First-principles data

V3HfO8 in No. 71 was studied in DFT (LDA) (remark: doubtful: it includes the strain energy of another functional's geometry), where its E_mix (ref. VO2 and HfO2, both P42/mnm) equals 72.52 meV per atom.